First-principles data

1. [MoO2(C4H4O6)(OH)(H2O)]- in aqueous media, distorted octahedral, singlet, ligand bound by 1 alcohol O and 1 carboxyl O, protonated at alcohol O and carboxyl O; ligand, in any protonation state: L-tartrate: ωB97M-V/SMD//B3LYP-D4 with no outer waters Wiberg bond order from Mo to the ligand's alcohol O 0.67, Wiberg bond order from Mo to the ligand's carboxyl O 0.27, lowest Wiberg bond order from Mo to oxo 1.67, highest Wiberg bond order from Mo to oxo 1.69, Wiberg bond order from Mo to hydroxide 0.74, Wiberg bond order from Mo to water 0.16